First-principles data

Q: What does harmonic transition-state theory on rev-vdW-DF2 give for the reaction Ru(EtCp)2* → Ru(EtCp)* + (EtCp)* on Ru(0001) precovered with 7.5 O per nm² (1.59 nm² cell) (remark: this method missed its lab check on clean surfaces' barriers; DFT didn't follow the whole path; may be too fast, as any rise to the separated fragments isn't counted)?
A: The base-10 logarithm of the forward reaction rate constant in s⁻¹ at 200 °C is -5.4, the base-10 logarithm of the forward reaction rate constant in s⁻¹ at 300 °C is -2.2, the base-10 logarithm of the forward reaction rate constant in s⁻¹ at 400 °C is 0.1 and the log10 γ (reaction probability per gas-phase collision with the surface, no blocking by the layer, 300 °C) is -8.9.